Calculations on the neutral V_B defect in GaBP2 [Pmc21] (32-atom cell, from the pure elements) with r²SCAN yield a defect formation energy of 3.07 eV.

Calculations on the (100) surface of Ti3MoN2 [C2/m] (12.7 Å film) with r²SCAN yield a surface energy of 1.79 J/m².

With PBEsol+DMFT, we obtain for the (010) surface plane of HfNb11 [Cmmm] (13.9 Å film) a largest lasting moment of a d shell in the paramagnet of 0.196 μB, a largest instantaneous moment of a d shell of 1.798 μB and a mass enhancement of the quasiparticles of 1.131.

Calculations on As substituting for Si (site 1 of 6) in GeSi6C [Pmm2] (1 in 48) with SG4 yield a density of states within about 0.4 eV of the Fermi level of 0.130 states/eV per atom.

Calculations on Mg6InGa5 [C2/m] with r²SCAN+D3(BJ) (remark: doubtful: it includes the strain energy of another functional's geometry) yield an energy of formation of -0.13 eV per atom.

Calculations on the neutral V_O defect (site 2 of 2) in Mg2AlBiO6 [R3] (40-atom cell, from the pure elements) with r²SCAN yield a defect formation energy of 1.96 eV.

With HSE06, we obtain for the (001) surface plane of FeAlGe [P4/nmm] (10.9 Å film) (remark: doubtful: it includes the strain energy of another functional's geometry) a surface energy of 1.49 J/m².

With LDA, we obtain for Cl substituting for Si in C40 CrSi2 [P6222] (1 in 18) (remark: doubtful: it includes the strain energy of another functional's geometry) a substitution energy of 3.90 eV.

With PBEsol, we obtain for the (100) surface plane of TaMo6 [I4/mmm] (7.9 Å film) a work function of 4.04 eV.

Calculations on the Nb_Ti defect (3-fold site) in WTiC2 [P31m] (1 in 9) with HSE06 yield a substitution energy of -0.14 eV.

Calculations on the (110) surface plane of MgNbPt2 [P4/mmm] (6.1 Å film) with MS-PBEl (remark: doubtful: it includes the strain energy of another functional's geometry) yield a surface energy of 2.00 J/m².

With HSE03, we obtain for the (11-20) surface plane of InGa2BAs4 [R3m] (9.8 Å film) an ionization potential of 4.98 eV.

Calculations on the W_Bi defect in PtBiSe [P213] (1 in 8) with r²SCAN-L (remark: doubtful: it includes the strain energy of another functional's geometry) yield a substitution energy of 2.48 eV.

Calculations on the neutral V_Au defect (site 1 of 4) in Pd2Au8Al [P-1] (33-atom cell, from the pure elements) with HSE06 (remark: doubtful: it includes the strain energy of another functional's geometry) yield a defect formation energy of 0.82 eV.

With PBEsol+SOC, we obtain for Co3NiAg2Al6 [I4mm] a density of states within about 0.4 eV of the Fermi level of 0.466 states/eV per atom, a largest spin moment on one atom of 0.423 μB and a largest orbital moment on one atom, in size of 0.017 μB.

Calculations on the (11-20) surface plane of CsNaCd2Sb2 [P-3m1] (9.7 Å film) with r²SCAN-L yield an ionization potential of 3.53 eV.